Within r2SCAN, tricopper silicide (No. 221) is found to have a Raman efficiency (strongest line) of 0 ×10⁻⁹ per cm per sr and a Raman efficiency (total) of 0 ×10⁻⁹ per cm per sr.

Within r²SCAN+U, cubic perovskite VBaO3 is found to have a Raman efficiency (strongest line) of 0 ×10⁻⁹ per cm per sr and a Raman efficiency (total) of 0 ×10⁻⁹ per cm per sr.

Within r2SCAN, Dy3AlC (Pm-3m) is found to have a Raman efficiency (strongest line) of 0 ×10⁻⁹ per cm per sr and a Raman efficiency (total) of 0 ×10⁻⁹ per cm per sr.

AlTi3C (No. 221) was studied in r2SCAN, where its Raman efficiency (strongest line) equals 0 ×10⁻⁹ per cm per sr and its Raman efficiency (total) equals 0 ×10⁻⁹ per cm per sr.